| Compound | Theory | Remark | Result |
|---|---|---|---|
| the reaction SiBr2CH3* → CH3* + SiBr2* on Si-terminated TiSi(210) (axes b < c < a) | r2SCAN+rVV10//rev-vdW-DF2 | the same calculation in rev-vdW-DF2 missed its lab check | energy barrier for the surface reaction from the adsorbed initial state 1.52 eV |
| C6H6(ad) → cyclo-CCHCHCHCHCH(ad) + H(ad) on rhodium (111) | rev-vdW-DF2 | this method missed its lab check | energy barrier for the surface reaction from the adsorbed initial state 1.13 eV; transition-state energy referenced to the vapor-phase reactant -1.27 eV |
| formation of CHCCHCHC* and C* from CCHCHCCHC* on the Si-terminated (021) facet of TiSi2 in the C49 structure (axis convention a < c < b) | rev-vdW-DF2 | this method missed its lab check | energy barrier for the surface reaction from the adsorbed initial state 1.58 eV |
| dissociation of adsorbed SiClF2 into SiF2* and Cl* on Si-terminated NiSi2(111) | rev-vdW-DF2 | this method missed its lab check | energy barrier for the surface reaction from the adsorbed initial state 0.79 eV |
| SiBrCH3* → CH3* + SiBr* on the Si-terminated (10-11) surface of hexagonal MoSi2 | rev-vdW-DF2 | this method missed its lab check | energy barrier for the surface reaction from the adsorbed initial state 1.18 eV |
| CH(a) → C(a) + H(a) step on a TaSi2(10-12) slab with Si termination | r2SCAN+rVV10//rev-vdW-DF2 | the same calculation in rev-vdW-DF2 missed its lab check; the surface itself rearranges | energy barrier for the surface reaction from the adsorbed initial state 1.59 eV |
| the reaction CH3C(CH2)NCCH* → CH3C(CH)NCCH* + H* on Co/Si-terminated CoSi(100) | rev-vdW-DF2 | this method missed its lab check | energy barrier for the surface reaction from the adsorbed initial state 0.71 eV |
| the reaction MoH2Cp2* → MoHCp2* + H* on Si-terminated Mo3Si(110) | rev-vdW-DF2 | this method missed its lab check | energy barrier for the surface reaction from the adsorbed initial state 0.38 eV; transition-state energy referenced to the vapor-phase reactant -1.05 eV |
| SiHCl3_ads → SiCl3_ads + H_ads on silicon-terminated tetragonal WSi2(112) | r2SCAN+rVV10//rev-vdW-DF2 | the same calculation in rev-vdW-DF2 missed its lab check | energy barrier for the surface reaction from the adsorbed initial state 0.52 eV; transition-state energy referenced to the vapor-phase reactant 0.11 eV |
| reaction TiCp(NH)* → TiCpN* + H* on N/Ti-terminated TiN(100) | rev-vdW-DF2 | this method missed its lab check; the barrier may be too low, as DFT didn't follow the whole path | energy barrier for the surface reaction from the adsorbed initial state 1.05 eV |
| cyclo[CCCH(O)CHCHCH]* → CCHCHCHCH(C)O* on Ru(10-11) | optB88-vdW//rev-vdW-DF2 | the same calculation in rev-vdW-DF2 missed its lab check | energy barrier for the surface reaction from the adsorbed initial state 1.01 eV |
| the reaction HCN* → CH* + N* on W(110) | r2SCAN+rVV10//rev-vdW-DF2 | the same calculation in rev-vdW-DF2 missed its lab check | energy barrier for the surface reaction from the adsorbed initial state 1.04 eV; transition-state energy referenced to the vapor-phase reactant -3.02 eV |
| scission of surface-bound CCHCHCC into surface-bound CHCHC and C2 on Mo(321) | r2SCAN+rVV10//rev-vdW-DF2 | the same calculation in rev-vdW-DF2 missed its lab check | energy barrier for the surface reaction from the adsorbed initial state 1.18 eV |
| bond scission in MoO2(NH2)Cl2* to give MoO2Cl2* and NH2* on a β-Mo2N(001) slab terminated by Mo and N atoms | optB88-vdW//rev-vdW-DF2 | the same calculation in rev-vdW-DF2 missed its lab check | energy barrier for the surface reaction from the adsorbed initial state 0.51 eV |
| loss of one F atom from adsorbed Al(CH3)F to the Al/Rh-terminated RhAl(110) surface, leaving Al(CH3)* and F* | rev-vdW-DF2 | this method missed its lab check | energy barrier for the surface reaction from the adsorbed initial state 0.77 eV |
| surface reaction CH3CH* → CH3C* + H* on the Ni-terminated δ-Ni2Si(100) surface (axes b < a < c) | rev-vdW-DF2 | this method missed its lab check | energy barrier for the surface reaction from the adsorbed initial state 0.75 eV |